First-principles data

orthorhombic Bi1 In1 Sr1 (Pnma) by r2SCAN+rVV10 -> ρ 6.56 g cm⁻³, signed distance to the hull of all other phases (positive above) 15 meV per atom, cohesive energy of the solid 3.08 eV atom⁻¹, electronic density of states at the Fermi level N(EF) 0.17 per eV per atom